InAl6N7 (R3m)
functional: r²SCAN
unit-cell edge length a: 3.146 Å
lattice parameter c: 54.44 Å
mass per unit volume: 4.000 g/cm^3
mean nearest-neighbour (NN) spacing: 1.898 Å
shortest center-to-vertex distance in the Al coordination polyhedron: 1.856 Å
longest Al bond length in the first coordination shell: 1.920 Å

Mg2HfZr7Zn2 (I4mm)
functional: r²SCAN
unit-cell edge length a: 4.552 Å
lattice parameter c: 25.19 Å
mass per unit volume: 6.340 g/cm^3
mean nearest-neighbour (NN) spacing: 3.023 Å
shortest center-to-vertex distance in the Hf coordination polyhedron: 2.890 Å
longest Hf bond length in the first coordination shell: 3.219 Å

ZnRh2In (Fm-3m)
functional: GGA-PBEsol
lowest zone-center optical phonon frequency (negative if imaginary): 170.2 cm-1

TiPd2O6 (P-31m), keeping the ZrPd2O6 lattice
functional: r²SCAN
remark: without LO-TO splitting
ω_max(Γ): 616 cm-1